## HfSiC2 (space group P63mc)
PET-MAD-S 1.6 (machine-learned potential) results
bulk modulus B_0: 161 GPa

## cubic InAgLi2 (space group #225)
PET-OMAD-S (machine-learned potential) results
bulk modulus B_0: 42 GPa

## tetragonal cadmium(II) iodide (space group #137), keeping the HgI2 lattice
rVV10 results
bulk modulus B_0: 17 GPa
measured: unstrained CdI2 (CdI2 type, P-3m1): bulk modulus 18.04 GPa (298 K, isothermal, Hill average from single-crystal constants, Brillouin scattering)

## tetragonal CuCdO2 (space group #115)
PBEsol results
bulk modulus B_0: 131 GPa

## trigonal Co2CCl2 (space group #164)
rVV10 results
bulk modulus B_0: 61 GPa

## tetragonal TiSr2N2F2 (space group #139)
SevenNet-0 (machine-learned potential) results
bulk modulus B_0: 87 GPa

## HfZr2TaN4 (space group P3m1)
PET-OMAD-S (machine-learned potential) results
bulk modulus B_0: 252 GPa

## tetragonal GaScN2 (space group #123)
MACE-MPA-0 (machine-learned potential) results
bulk modulus B_0: 192 GPa

## NiAs-type TiAs (space group P63/mmc), started as NiAs type
PBE results
bulk modulus B_0: 116 GPa

## 4H-SnSe2 (space group P63mc)
PBE+D3(BJ) results
bulk modulus B_0: 34 GPa

## cubic AlGaO3 (space group #221), keeping the InAlO3 lattice
LDA results
bulk modulus B_0: 160 GPa

## orthorhombic Zr2SeS (space group #44)
PET-MAD-S 1.6 (machine-learned potential) results
bulk modulus B_0: 122 GPa